Computed values

With PBE+D3, we obtain for a wurtzite SiC(10-10) slab (5.3 Å film with H-terminated surfaces) (remark: doubtful: it includes the strain energy of another functional's geometry) a surface energy relative to the bulk and H2 molecules of 0.058 J/m².

With DFT (PBEsol), we obtain for an α-Sn(110) slab (Fd-3m) (6.9 Å film with H-terminated surfaces) a surface energy relative to the bulk and H2 molecules of 0.468 J/m².

With MACE-MPA-0 (machine-learned potential), we obtain for the (110) surface of zinc-blende SnC (F-43m) (10.7 Å film, hydrogen-capped) a surface energy relative to the bulk and H2 molecules of -0.633 J/m².

With DFT (PBE), we obtain for a SnSi2Ge3(11-20) slab (P3m1) (6.2 Å film with H-terminated surfaces) a surface energy relative to the bulk and H2 molecules of 0.210 J/m².

With DFT (PBEsol), we obtain for the (111) surface of C (Fd-3m) (10.3 Å film, hydrogen-capped) a surface energy relative to the bulk and H2 molecules of -0.923 J/m².

Calculations on a SnGe(0001) slab (R-3m) (21.2 Å film with H-terminated surfaces) with PET-OMat-S (machine-learned potential) yield a surface energy relative to the bulk and H2 molecules of 0.357 J/m².

With RPBE, we obtain for the (110) surface of Si (Ia-3) (9.4 Å film, hydrogen-capped) (remark: doubtful: it includes the strain energy of another functional's geometry) a surface energy relative to the bulk and H2 molecules of 0.141 J/m².

With SCAN, we obtain for a wurtzite SiGe(10-10) slab (10.2 Å film with H-terminated surfaces) (remark: doubtful: it includes the strain energy of another functional's geometry) a surface energy relative to the bulk and H2 molecules of 0.242 J/m².

Calculations on a 4H-Ge(0001) slab (6.7 Å film with H-terminated surfaces) with revPBE (remark: doubtful: it includes the strain energy of another functional's geometry) yield a surface energy relative to the bulk and H2 molecules of 0.248 J/m².

Calculations on a GeSi3(11-20) slab (P3m1) (7.7 Å film with H-terminated surfaces) with DFT-LDA yield a surface energy relative to the bulk and H2 molecules of 0.163 J/m².

With DFT (PBE), we obtain for a SnSi3(10-10) slab (P-3m1) (10.5 Å film with H-terminated surfaces) a surface energy relative to the bulk and H2 molecules of 0.080 J/m².

With DFT (PBEsol), we obtain for a SnSiGe2(010) slab (Fmm2) (14.8 Å film with H-terminated surfaces) a surface energy relative to the bulk and H2 molecules of 0.461 J/m².

Calculations on a SnSi2(11-20) slab (P3m1) (4.1 Å film with H-terminated surfaces) with r2SCAN+rVV10 yield a surface energy relative to the bulk and H2 molecules of 0.265 J/m².

Calculations on a GeSi2(001) slab (C2/c) (12.9 Å film with H-terminated surfaces) with DFT (PBE) yield a surface energy relative to the bulk and H2 molecules of 0.156 J/m².

With DFT (PBE), we obtain for the (110) surface of SiSn (F-43m) (10.7 Å film, hydrogen-capped) a surface energy relative to the bulk and H2 molecules of 0.286 J/m².

Calculations on a Si2GeSn(11-20) slab (R3m) (4.1 Å film with H-terminated surfaces) with DFT (PBE) (remark: doubtful: the reference from which the result counts may be unsound) yield a surface energy relative to the bulk and H2 molecules of 0.166 J/m².

Calculations on a Sn2GeSi(001) slab (C2/m) (15.0 Å film with H-terminated surfaces) with MACE-MPA-0 (machine-learned potential) yield a surface energy relative to the bulk and H2 molecules of 0.672 J/m².

With PET-MAD-S 1.6 (machine-learned potential), we obtain for a SnGe4Si(11-20) slab (P3m1) (6.1 Å film with H-terminated surfaces) a surface energy relative to the bulk and H2 molecules of 0.364 J/m².

Calculations on a Sn3Si(11-20) slab (P3m1) (8.8 Å film with H-terminated surfaces) with PET-OMAD-S (machine-learned potential) yield a surface energy relative to the bulk and H2 molecules of 0.346 J/m².

Calculations on a Ge2Si3(001) slab (C2/m) (10.6 Å film with H-terminated surfaces) with DFT-LDA (remark: doubtful: it includes the strain energy of another functional's geometry) yield a surface energy relative to the bulk and H2 molecules of 0.090 J/m².

With SCAN, we obtain for a Ge3Si(11-20) slab (P3m1) (6.0 Å film with H-terminated surfaces) (remark: doubtful: it includes the strain energy of another functional's geometry) a surface energy relative to the bulk and H2 molecules of 0.290 J/m².

With SevenNet-0 (machine-learned potential), we obtain for the (100) surface of Ge4Si (C2/m) (11.5 Å film, hydrogen-capped) a surface energy relative to the bulk and H2 molecules of 0.251 J/m².